Simulation summary

Calculations on an O atom (bonded to 1 Ga and 2 Zn; 3.70 Å from the defect) at an O vacancy (charge +2; the missing O was bonded to 1 Ga and 3 Zn; nearest metals Ga at 2.1 Å, Zn at 2.4 Å, Zn at 2.4 Å, Zn at 2.6 Å and Zn at 3.3 Å) in amorphous gallium zinc oxide with an atomic Ga:Zn ratio of 1:2 with LAK on r2SCAN geometries (remark: such values missed their lab check; a learned potential made the glass; includes a lasting rearrangement of the glass) yield a nuclear quadrupole coupling constant C_Q of ¹⁷O of 4.56 MHz. With LAK on r2SCAN geometries, we obtain for an O atom (neighbours In at 2.15 Å (which has 5 O), In at 2.17 Å (5 O), In at 2.27 Å (6 O), In at 2.38 Å (6 O); 2.65 Å from the defect) at an O vacancy (charge +2; the missing O was bonded to 4 In; nearest metals In at 2.2 Å, In at 2.4 Å, In at 2.5 Å, In at 2.8 Å and Zn at 3.3 Å) in amorphous In-Ga-Zn oxide (In:Ga:Zn = 3:1:1) (remark: such values missed their lab check; a learned potential made the glass; includes a lasting rearrangement of the glass; the sign means little, as η is near 1) a nuclear quadrupole coupling constant C_Q of ¹⁷O of 2.57 MHz and an electric-field-gradient (EFG) asymmetry η of 1. Calculations on an O atom (bonded to 2 Ga and 1 Zn at 1.82 to 1.98 Å) in amorphous gallium zinc oxide with an atomic Ga:Zn ratio of 5:1 (quenched, defect-free, sample ID 8) with LAK on r2SCAN geometries (remark: such values missed their lab check; a learned potential made the glass) yield a nuclear quadrupole coupling constant C_Q of ¹⁷O of 4.30 MHz. With LAK on r2SCAN geometries, we obtain for an O atom (bonded to 2 Ga and 2 Zn at 1.84 to 2.41 Å) in amorphous gallium zinc oxide with an atomic Ga:Zn ratio of 1:1 (quenched, defect-free, sample ID 8) (remark: such values missed their lab check; a learned potential made the glass) a nuclear quadrupole coupling constant C_Q of ¹⁷O of 4.32 MHz. Calculations on an O atom (bonded to 3 In and 1 Ga at 1.98 to 2.18 Å) in amorphous indium gallium oxide with an atomic In:Ga ratio of 3:1 (quenched, defect-free, sample ID 8) with r2SCAN with semicore states (remark: such values missed their lab check; a learned potential made the glass) yield a nuclear quadrupole coupling constant C_Q of ¹⁷O of -1.13 MHz. Calculations on an O atom (bonded to 1 In and 2 Ga at 1.84 to 2.09 Å) in amorphous indium gallium oxide with an atomic In:Ga ratio of 1:2 (quenched, defect-free, sample ID 4) with LAK on r2SCAN geometries (remark: such values missed their lab check; a learned potential made the glass) yield a nuclear quadrupole coupling constant C_Q of ¹⁷O of 4.43 MHz. Calculations on an O atom (bonded to 1 In and 2 Ga; 3.51 Å from the defect) at an O vacancy (charge +2; the missing O was bonded to 3 In; nearest metals In at 2.2 Å, In at 2.3 Å, In at 2.5 Å, In at 3.4 Å and In at 3.4 Å) in amorphous indium gallium oxide with an atomic In:Ga ratio of 2:1 with r2SCAN (remark: such values missed their lab check; a learned potential made the glass; the sign means little, as η is near 1) yield a nuclear quadrupole coupling constant C_Q of ¹⁷O of -4.73 MHz and an electric-field-gradient (EFG) asymmetry η of 0.95. With r2SCAN, we obtain for an O atom (bonded to 1 In and 3 Zn; 2.81 Å from the defect) at interstitial H (charge +1; as a hydroxyl; nearest metals In at 2.4 Å, Zn at 2.4 Å, Zn at 2.5 Å, Zn at 2.6 Å and Zn at 2.7 Å) in amorphous 2:1:3 indium-gallium-zinc oxide (remark: such values missed their lab check; a learned potential made the glass) a nuclear quadrupole coupling constant C_Q of ¹⁷O of 3.08 MHz and an electric-field-gradient (EFG) asymmetry η of 0.70.